{"compound": "zinc monoxide", "system": "V_O-Cu_Zn complex, minimum-energy configuration at every charge state", "method": "HSE", "remark": "not checked against measurements", "charge-state transition level (−/+) referenced to the VBM [eV]": 2.01, "pressure coefficient of the (+1/-1) charge transition level with respect to the valence band edge [meV/GPa]": -68, "rate of change with pressure of EC − ET for the (+1/-1) level [meV/GPa]": 85}
{"compound": "2H-tungsten(IV) sulfide", "space_group": "P6₃/mmc", "system": "C_S defect", "method": "r2SCAN+rVV10 with HSE06 band edges", "acceptor ionization energy (−/0) [eV]": 0.65, "charge-state transition level (−/0) under the CBM [eV]": 0.93}